r²SCAN + transition-state theory with a kT/h prefactor run on missing O atom near the interface of SiO2 on a relaxed Si0.5Ge0.5(001) substrate, 0.1 Å into the Si0.5Ge0.5 from interface 1, total charge 0, reaction: Si-Si + H2 → Si-H + H-Si (remark: one path at one site in one model; not checked against measurements) finished: log10 of the ZPE-corrected reverse rate constant in s⁻¹ at 125 °C = -7.4, log10 of the ZPE-corrected reverse rate constant in s⁻¹ at 400 °C = 1.1
rev-vdW-DF2 run on atomic F adsorbed on PtSi(011) (indexed with b < a < c, Si termination) pre-dosed to 5.7 F per nm², 1.58 nm² cell (remark: the surface itself rearranges; the layer rearranges into a lower form than its reference) finished: q_Bader(ads) = -0.84 e, ΔWF on adsorption = 0.04 eV, wavenumber of the stiffest harmonic adsorbate mode = 676 cm-1
GGA-PBEsol run on antipolar o-Hf0.5Zr0.5O2 (Pbca) with 12.5% Tm cation substitution compensated by 3.12% vacancies on the O sublattice, stress-free, one quasi-random Hf14Zr14Tm4O62 cell (remark: not checked against measurements) finished: energy relative to the polar orthorhombic Pca2_1 phase = -0.9 meV per formula unit
CCSD(T)//ωB97X-D3(BJ) run on the gas-phase dissociative ionization e⁻ + Hf(NMe2)(OH)3 → Hf(OH)3 + NMe2⁺ (rearranged) + 2 e⁻ (remark: not checked against measurements) finished: reaction threshold energy from thermochemistry at 0 K = 9.72 eV
DD-PBE0 on HSE06 geometries run on monoclinic zirconium(IV) oxide in P21/c, No. 14, Si_Zr-Ti_Zr pair, charge -1, spin 1/2, about C1 symmetry, nucleus: Ti with 7 O at 2.01 to 2.37 Å and 1 Si at 2.84 Å, part of the defect and with the most spin finished: integrated spin magnetization in the atom's Voronoi volume = 0.896 electrons
ωB97M-V/SMD//B3LYP-D4 run on HF-assisted H2O2 oxidation of the Si-Si bond of the Si model cluster Si(SiH3)3-SiH3 in aqueous solution, 3 further explicit waters, etchant at 1 mol/L, its parts already together, multistep oxidation (remark: this method missed its lab check) finished: gas-phase electronic energy term in the Gibbs free energy barrier ΔG‡ at 25 °C = 126.1 kJ/mol, implicit-solvent correction to the activation free energy at 25 °C = -57.3 kJ/mol, zero-point energy contribution to the Gibbs free energy of activation at 25 °C = 0.5 kJ/mol, thermal enthalpy term ΔH‡_therm of the Gibbs energy of activation at 25 °C = 4.1 kJ/mol, -TΔS term in the Gibbs free energy barrier at 25 °C = 43.9 kJ/mol
GGA-PBEsol run on α-cristobalite SiO2(101) with 4.9 single silanols per nm², band of the symmetric Hf-O stretch of O bonded to C and Hf (mixed with the O-C stretch of CH3 bonded to O; one mode per cell) at the reacting site before the step O-Hf(OMe)3* + H2O → O-Hf(OH)(OMe)2* + MeOH (earlier: Hf(OMe)4 monomer binds at O-H and loses OMe as MeOH), 1.6 nm² cell (remark: not checked against measurements; less sure, as it couples to atoms that were held) finished: per-cell infrared absorption intensity for light polarized normal to the surface = 20 km/mol
r²SCAN molecular dynamics run on (001)-oriented fluorinated monoclinic HfO2 with 7.6 bridging F per nm², recoil ejection of HfF from the surface, kick along the outward normal to the group HfF as a whole with ligands that it shared with its neighbours, which has 4 Hf-O, 1 Hf-F and 1 F-Hf bonds to the surface and whose Hf lies 1.13 Å below the highest atom, 1.06 nm² cell at 0 K, one trajectory after a recoil of 14.26 eV, the departing fragment being the kicked atoms with any ligands that hung on them, less any that have broken away (remark: may be off, as the trajectory didn't conserve energy well) finished: inward force on the departing fragment at 15.18 fs = 6.07 eV/Å, inward force on the departing fragment at 31.57 fs = 4.68 eV/Å, inward force on the departing fragment at 49.51 fs = 4.30 eV/Å, inward force on the departing fragment at 69.26 fs = 6.26 eV/Å, inward force on the departing fragment at 98.45 fs = 2.40 eV/Å, inward force on the departing fragment at 137.65 fs = 1.35 eV/Å
r²SCAN run on free monolayer of h-BN, one impact of a neutral 35 eV Ar atom, incident along the normal, on a line that passes 0.71 Å from B at the top and 0.73 Å from N at the top, slab at 0 K, at the moment of the greatest force on the projectile (remark: not checked against measurements; one trajectory, not a mean) finished: potential energy relative to the slab at rest and the projectile at infinity = 16.11 eV
ωB97M-V//ωB97X-D3(BJ) run on gas-phase proton-transfer reaction TaCl3I2 + HI → TaCl2I3 + HCl (remark: this method missed its lab check on transition metals' reaction enthalpies) finished: reaction enthalpy ΔHr (298 K) = 16.0 kJ/mol, Gibbs free energy change for the reaction at 100 °C and 1 bar = 21.0 kJ/mol, Gibbs free energy change for the reaction at 200 °C and 1 bar = 22.5 kJ/mol, Gibbs free energy change for the reaction at 300 °C and 1 bar = 24.0 kJ/mol, Gibbs free energy change for the reaction at 400 °C and 1 bar = 25.6 kJ/mol
r²SCAN run on amorphous In-Ga-Zn oxide (In:Ga:Zn = 1:3:6), O atom (bonded to 1 In, 1 Ga and 1 Zn at 1.83 to 2.17 Å), defect-free, quenched sample 6 (remark: such values missed their lab check; a learned potential made the glass) finished: ¹⁷O QCC (C_Q) = 4.78 MHz, electric field gradient asymmetry parameter = 0.85
RPBE on r²SCAN geometries run on TaSi2 in P6222, Rh on Si's site, rich limits set by the pure elements or spontaneous vacancies, ignoring other compounds (remark: not checked against measurements) finished: defect formation energy of dissolved Rh, Ta-rich chemical potentials, bulk Rh reference = -0.15 eV, defect formation energy of dissolved Rh, Si-rich chemical potentials, bulk Rh reference = 0.52 eV